DFT results

crystal & case & method & remark & Gibbs free energy of activation ΔG‡ at 80 °C for the greatest climb from the reactants or any previously reached minimum [kJ mol⁻¹] & log10(k$_{Eyring}$/s⁻¹) per bond at 80 °C with 1 mol/L pre-associated etchant \\
\hline
aqueous cleavage of the Ti-N bond of Ti(OOH)(OH)2-NHTi(OH)3 (a cluster model of titanium nitride in peroxide) by HF with H3O⁺ & explicit solvation by 3 extra waters, 1 molar etchant in preassociated form, bond from metal to entering group formed first & ωB97M-V/SMD//B3LYP-D4 & this method missed its lab check; the change with temperature is unreliable; rough, as its top isn't a saddle; the metal has fewer neighbors than in many solids, so may react far more easily than its film; the metal may hold too few waters; ωB97M-V's barriers on metals are below measured ones; forms with a further bridge, which can be much lower, were left out & 28.2 & 8.7 \\